* YHf2Zr3N6 (No. 2), neutral nitrogen self-interstitial (N_i), supercell size: 36 atoms: DFT (LDA) electronic DOS in a window of about ±0.4 eV centered on the Fermi energy 0.263 states/eV per atom
* HfPd3 (No. 221), titanium substitutional on hafnium (TiHf), sublattice concentration 1/8: PBEsol+SOC (remark: doubtful: the average over energy may be far from the value at the Fermi level itself, and can even change the other way) electronic DOS in a window of about ±0.4 eV centered on the Fermi energy 0.381 states/eV per atom